## Ni3SnBi [P-6m2]
MACE-MPA-0 (machine-learned potential) results
elastic constant C44: 37.85 GPa
Poisson's ratio (Hill average): 0.323
longitudinal speed of sound in a polycrystal: 4.051 km/s
transverse speed of sound in a polycrystal: 2.069 km/s
elastic Debye temperature: 269.4 K

## AlTaO4 [P2/c]
PBEsol results
remark: doubtful
density: 7.477 g/cm³
observed: AlTaO4 (alumotantite, Pbcn): density 7.47 g/cm³